Q: What does B2GP-PLYP-D3(BJ)//ωB97X-D3(BJ) give for the gas-phase dissociative electron attachment e⁻ + SbH(NEtMe)2 → Sb(NEtMe)2⁻ + H (remark: not checked against measurements)?
A: The minimum energy thermochemically required for the reaction at 0 K is 1.58 eV.

Task: estimate the r2SCAN with semicore states result for a Ga atom (bonded to 5 O at 1.86 to 2.02 Å) (the 2nd highest in coupling of 3 such) in a-InGaO (In:Ga = 1:5) (quenched, defect-free, sample ID 7) (remark: such values missed their lab check; a learned potential made the glass).
Answer: ⁷¹Ga quadrupole coupling constant (C_Q) 12.0 MHz

Task: estimate the G0W0@ωB97X-D3(BJ)//ωB97X-D3(BJ) result for gaseous Zr(MeCp)2Me (name: methylbis(methylcyclopentadienyl)zirconium) (remark: not checked against measurements).
Answer: binding energy of occupied level 13, counted from the highest, with levels of like energy grouped 16.6 eV, binding energy of occupied level 14, counted from the highest, with levels of like energy grouped 17.6 eV, binding energy of occupied level 15, counted from the highest, with levels of like energy grouped 18.0 eV, binding energy of occupied level 16, counted from the highest, with levels of like energy grouped 20.4 eV, binding energy of occupied level 17, counted from the highest, with levels of like energy grouped 21.3 eV and binding energy of occupied level 18, counted from the highest, with levels of like energy grouped 22.3 eV

Task: estimate the r2SCAN+rVV10 result for a C atom (in C5H7O2; bonded to 3 H and C; one of 2 alike) of reacted acetylacetone (enol) (split into C5H7O2 (on Y) and H (on O)) on bixbyite-phase Y2O3(111) after hydroxylation, with 3.1 OH/nm² in bridging positions (0.52 nm⁻² coverage) (remark: other products may be lower).
Answer: C–H bond length 1.09 Å, carbon–carbon bond length 1.51 Å and height above the topmost non-hydrogen atom of the adsorbate-free surface 1.8 Å

Q: What does HSE06 on r2SCAN geometries give for Sc on Si's site at the Si core of the 90° Shockley partial in SiC (F-43m) (Burgers vector 1/6⟨112⟩, line along ⟨110⟩, glide plane (111), core structure: glide set, with the double-period reconstruction, one defect per 12.3 Å of line) (remark: the same calculation in r2SCAN missed its lab check in Si)?
A: The dislocation binding energy for a Fermi level 0.64 eV above the valence band maximum, positive if attractive is 3.47 eV and the dislocation binding energy for a Fermi level 2.23 eV above the valence band maximum, positive if attractive is 1.48 eV.

Q: What does HSE06-D3(BJ)//r2SCAN+rVV10 give for the ligand transfer F* + Al(CH3)3 → CH3* + AlF(CH3)2, which hands CH3 to a top Zr atom (originally bonded to 6 F) on beta-ZrF4 (-111) (A = 1.80 nm² per surface cell) (remark: r2SCAN+rVV10 missed its lab check on barriers; a higher saddle may lie on the way; a lower path may exist)?
A: The activation energy from the adsorbed state is 0.34 eV, the saddle-point energy relative to the separated reactants is -0.50 eV and the energy barrier of the back reaction from the adsorbed products is 0.60 eV.

Q: What does HSE06 hybrid DFT give for substitutional Cr in diamond-cubic germanium (#227) (at the measured lattice, charge -1, spin 3/2, about C3v symmetry, nucleus: Ge with 4 Ge at 2.42 to 2.45 Å, 4.12 Å from the atom with the most spin, mean of 3 alike) (remark: may be spin-contaminated; sensitive to the k-mesh)?
A: The Voronoi atomic spin population ρ is 0.010 electrons, the l = 0 projected spin population in the atom's PAW sphere is 0.006 electrons, the local p-channel spin population (PAW-sphere projection) is 0.006 electrons and the d contribution to the site's PAW-sphere spin magnetisation is -0.001 electrons.

Q: What does r2SCAN ΔSCF on r2SCAN+rVV10 geometries give for a surface Ga atom (bonded to 3 As, and to N of the adsorbate; 0.3 Å below the adsorbate-free surface's top heavy atom; one of 2 alike) beside intact adsorbed Ti(NMe2)4 on bare, unpassivated (110) GaAs (0.74 nm⁻² coverage) (remark: its lab check passed, but had no case like this; its calibration, in a metal, may not carry over)?
A: The EB(Ga 2p3/2) (adsorbate-free surface E_vac = 0, calibrated to one experimental line) is 1121.75 eV.